trigonal HfZrTiS6 (space group P3m1, no. 156) | SCAN | theoretical band gap: 0.00 eV